DFT results

[r2SCAN+rVV10] bare Mo(110), band of the rock of CH3 bonded to three Mo (mixed with the torsion of CH3 bonded to three Mo; the lower in wavenumber of 2 such; one mode per cell) at the reacting site after the step AlMe2(OiPr) → AlMe(OiPr)* + Me*, 1.1 nm² cell (remark: such values missed their lab check in r2SCAN+rVV10; the product may have lower forms): harmonic wavenumber = 463 cm-1, harmonic wavenumber with D in place of H = 332 cm-1
[rev-vdW-DF2] pristine Ru(0001) slab, band of the antisymmetric W-C stretch of C bonded to O and W (one mode per cell) at the reacting site before the step W(CO)5* → W(CO)4* + CO* (earlier: W(CO)6 dissociates at its bond to CO), 1.0 nm² cell (remark: such values missed their lab check in r2SCAN+rVV10): harmonic wavenumber = 408 cm-1
[DFT-r2SCAN] sapphire (Al2O3), O–O complex (O_i–O_i), charge +2, C1 symmetry, local vibrational mode: the 2nd highest of 2, mainly a stretch of O-O (remark: its lab check passed, but had no case like this): harmonic wavenumber = 1098 cm-1, harmonic wavenumber (¹⁸O in place of ¹⁶O at both of the defect's O) = 1067 cm-1, harmonic wavenumber (¹⁸O in place of ¹⁶O at an O 1.38 Å from the defect's O) = 1069 cm-1
[RPBE at r2SCAN's lattice] cubic AlAs, C–O complex (C_As–O_As), charge 0, Cs symmetry, local vibrational mode: the highest of 12 found about its light atoms, mainly a stretch of Al-C (remark: further local modes may be missing): harmonic wavenumber (64-site cell, one k-point) = 678 cm-1
[RPBE] molybdenite (MoS2) (P63/mmc), C–W complex (C_S–W_Mo), 2H polytype, at the measured lattice, charge -1, Cs symmetry, local vibrational mode: the 3rd highest of 3: harmonic wavenumber = 575 cm-1
[r2SCAN+rVV10] a-Si3N4 surface (4.3 NH2 nm⁻², 4.3 NH nm⁻²), band of the umbrella of CH3 bonded to N (6 modes per cell) at the reacting site after the step N-H* + Hf(NMe2)4 → N-Hf(NMe2)3* + HNMe2, 1.2 nm² cell (remark: such values missed their lab check in r2SCAN+rVV10; one small patch, and a learned potential made the glass; the product may have lower forms): harmonic wavenumber (intensity-weighted mean) = 1440 cm-1, harmonic wavenumber with D in place of H = 1102 cm-1
[r2SCAN+rVV10] α-cristobalite SiO2(101) slab bearing 4.9 single silanols (≡Si-OH) per square nanometer of surface, band of the Si-O stretch of OH bonded to Ru and Si (one mode per cell) at the reacting site after the step O-Ru(C5H5)(CO)2* + H2O → O-Ru(OH)(CO)2* + CpH (earlier: RuCpEt(CO)2 binds at O-H and loses Et as C2H6), 1.6 nm² cell (remark: such values missed their lab check in r2SCAN+rVV10; the product may have lower forms): harmonic wavenumber = 833 cm-1
[rev-vdW-DF2] amorphous InGaZnO4 with 6.9 OH per nm², band of the Mo-O stretch of O bonded to Ga and Mo (the higher in wavenumber of 2 such; one mode per cell) at the reacting site after the step O-MoO2Cl* + H2O → O-MoO2(OH)* + HCl (earlier: MoO2Cl2 binds at O-H and loses Cl as HCl), 1.2 nm² cell (remark: such values missed their lab check in r2SCAN+rVV10; one small patch, and a learned potential made the glass; the product may have lower forms): harmonic wavenumber = 897 cm-1